formula  space group  system  theory  remark  result
Au$_2$Bi$_2$Sn  P$\bar{1}$  point defect Hg$_{Au}$ (7-fold site), site fraction 1/12  r2SCAN  -  density of states N(E) averaged over approximately E$_F$ ± 0.4 eV 0.435 states/eV per atom
Ag$_2$Au$_{10}$La  P$\bar{1}$  point defect Cd$_{Au}$ (site 5 of 6), site fraction 1/20  vdW-DF2  -  density of states N(E) averaged over approximately E$_F$ ± 0.4 eV 0.322 states/eV per atom
H$_2$Hf$_2$Pd  I4/mmm  neutral point defect V$_{Pd}$, 25-site supercell  v2-sregTM  -  density of states N(E) averaged over approximately E$_F$ ± 0.4 eV 0.574 states/eV per atom
trigonal Mn6CN2  P-31m, No. 162  S dopant on a N site (S_N), 1-in-6 replacement  PBEsol  -  density of states N(E) averaged over approximately E$_F$ ± 0.4 eV 0.892 states/eV per atom; spin polarization around the Fermi energy 12.23 %; total spin moment m$_s$ of the cell 32.12 Bohr magnetons; largest on-site spin moment 1.845 Bohr magnetons
La$_3$ScSe$_8$Y$_3$  R$\bar{3}$m  neutral point defect V$_{La}$, 30-site supercell  r²SCAN+SOC  -  density of states N(E) averaged over approximately E$_F$ ± 0.4 eV 0.428 states/eV per atom
Ta2Co  I4/mcm  -  r²SCAN+rVV10  -  density of states N(E) averaged over approximately E$_F$ ± 0.4 eV 0.859 states/eV per atom
N$_6$NbTi$_4$Zr  P3m1  neutral point defect V$_{Ti}$ (site 3 of 4), 48-site supercell  HISS  doubtful: the cells may differ in a second way, such as a distortion that only some of them made, so their differences needn't come from the stated change  density of states N(E) averaged over approximately E$_F$ ± 0.4 eV 0.275 states/eV per atom
ScAuGa  P-6m2  neutral Au-on-Ga antisite, 36-atom cell  mBEEF  doubtful  density of states N(E) averaged over approximately E$_F$ ± 0.4 eV 0.430 states/eV per atom
OsSc$_6$Te$_2$  P$\bar{6}$2m  point defect P$_{Te}$, site fraction 1/6  PBEsol  -  density of states N(E) averaged over approximately E$_F$ ± 0.4 eV 0.913 states/eV per atom
CoFe$_2$O$_9$Sr$_3$  P$\bar{3}$m1  -  HSE06  doubtful: the cells may be in different spin or electronic states, so their differences needn't come from the stated change  density of states N(E) averaged over approximately E$_F$ ± 0.4 eV 0.079 states/eV per atom; spin polarization around the Fermi energy 77.58 %; largest on-site spin moment 3.512 Bohr magnetons
Fe$_4$H$_4$Ti$_3$Zr  Fmm2  -  PBEsol  -  density of states N(E) averaged over approximately E$_F$ ± 0.4 eV 0.645 states/eV per atom; G$_{VRH}$ 77.07 GPa; E$_{Hill}$ 203.9 GPa; largest normal-mode wavenumber at the simulation cell's Brillouin-zone center 1330 cm-1; TiFeH–ZrFeH mixing energy (Pmma endmembers as reference) 23.25 meV atom⁻¹; Poisson's ratio (Voigt–Reuss–Hill average) 0.323
InZnZr$_2$  P4/mmm  neutral point defect In$_{i}$, 32-site supercell  HISS  doubtful: a label or description may not fit the structure that was computed  density of states N(E) averaged over approximately E$_F$ ± 0.4 eV 0.566 states/eV per atom
Ga$_7$Pt$_4$Sr$_3$  P$\bar{1}$  point defect Fe$_{Pt}$ (5-fold site), site fraction 1/8  HSE06  -  density of states N(E) averaged over approximately E$_F$ ± 0.4 eV 0.352 states/eV per atom; spin polarization around the Fermi energy -0.43 %; total spin moment m$_s$ of the cell 2.99 Bohr magnetons; largest on-site spin moment 3.077 Bohr magnetons
Mo$_8$Ta$_3$W  P1  -  vdW-DF  -  density of states N(E) averaged over approximately E$_F$ ± 0.4 eV 0.521 states/eV per atom
InPt$_4$Sr$_2$Zn$_3$  P$\bar{4}$m2  neutral point defect Sr$_{Pt}$ (site 1 of 3), 30-site supercell  r²SCAN+SOC  -  density of states N(E) averaged over approximately E$_F$ ± 0.4 eV 0.396 states/eV per atom
ordered Ba0.5Ca0.5TaO3  P4/mmm  -  HSE06  -  density of states N(E) averaged over approximately E$_F$ ± 0.4 eV 0.222 states/eV per atom
BCa$_2$N  C2/m  neutral point defect V$_{Ca}$ (3-fold site), 24-site supercell  AM05  -  density of states N(E) averaged over approximately E$_F$ ± 0.4 eV 0.341 states/eV per atom
AlTa$_3$  Pm$\bar{3}$n  -  SCAN+rVV10  -  density of states N(E) averaged over approximately E$_F$ ± 0.4 eV 1.138 states/eV per atom
AuInSnZr  Pmmm  neutral point defect V$_{In}$, 32-site supercell  r²SCAN+SOC  -  density of states N(E) averaged over approximately E$_F$ ± 0.4 eV 0.396 states/eV per atom
Al$_2$CoCrPt$_2$Ti$_2$  P$\bar{4}$m2  -  r2SCAN  doubtful  density of states N(E) averaged over approximately E$_F$ ± 0.4 eV 0.380 states/eV per atom; spin polarization around the Fermi energy 85.77 %; largest on-site spin moment 1.594 Bohr magnetons
InScYZn  F$\bar{4}$3m  neutral point defect Y$_{Zn}$, 32-site supercell  HSE12  -  density of states N(E) averaged over approximately E$_F$ ± 0.4 eV 0.623 states/eV per atom
AlMgScY  F$\bar{4}$3m  point defect Hf$_{Y}$, site fraction 1/8  HSE06  -  density of states N(E) averaged over approximately E$_F$ ± 0.4 eV 0.467 states/eV per atom
HfAu5  C2/m  neutral Au vacancy (site 2 of 3), 36-atom cell  HSEsol  -  density of states N(E) averaged over approximately E$_F$ ± 0.4 eV 0.354 states/eV per atom
CaAuZnGa2  Imm2  neutral Ga vacancy (5-fold site), 25-atom cell  r²SCAN+SOC  -  density of states N(E) averaged over approximately E$_F$ ± 0.4 eV 0.384 states/eV per atom